First-principles data

## hemusite (Cu6SnMoS8)
HSE results
theoretical smallest direct gap: 1.685 eV

## Pb6STe5 [C2/m, monoclinic]
GLLB-SC results
remark: doubtful
electron effective mass m*: 0.16 mₑ

## C4H12AuN2O6 [C2/c], on the lattice of C4H12CuN2O6
HSE06+D3(BJ) results
remark: doubtful: the cell isn't fully relaxed
theoretical electronic band gap: 0.0 eV

## MoP2 [C2/m, monoclinic], under uniaxial strain of -2.4% in the [001] direction
LDA results
density of states within about 0.2 eV of the Fermi energy: 0.264 states/eV per atom
elastic strain energy: 8.682 meV atom⁻¹
tension-positive uniaxial stress: -7.765 GPa

## TcF6 [R-3, rhombohedral]
GAM results
remark: doubtful: a missing or small moment may come from starting with too little spin, or none
theoretical electronic band gap: 0.0 eV

## Ca2GeSe4 [P2_1/m, monoclinic]
r²SCAN results
E_form: -1.4 eV atom⁻¹

## Ag5Au3 [P2/m, monoclinic]
r²SCAN+rVV10 results
volume: 17 Å³ per atom

## Pt2HfGe2 [I4/mmm]
MS2 results
remark: doubtful: it includes the strain energy of another functional's geometry
E_form: -0.4 eV atom⁻¹